First-principles data

| Formula | Space group | Functional | Result |
|---|---|---|---|
| F2 S1 Tl4 | Cmcm, no. 63 | r2SCAN+rVV10 | mean Bader basin volume (Tl) 28.1 Å³; mean Bader basin volume (S) 28.6 Å³; mean Bader basin volume (F) 14.3 Å³ |
| Y1 Zr11 | P6/mmm, no. 191 | r²SCAN | mean Bader basin volume (Y) 18.9 Å³; mean Bader basin volume (Zr) 24.5 Å³ |
| Al6 Fe1 Ga2 | P-62m, no. 189 | r²SCAN | mean Bader basin volume (Fe) 27.9 Å³; mean Bader basin volume (Ga) 25.0 Å³; mean Bader basin volume (Al) 10.2 Å³ |
| Si1 Zr3 | P4₂/n, no. 86 | r²SCAN | mean Bader basin volume (Zr) 19.2 Å³; mean Bader basin volume (Si) 25.1 Å³ |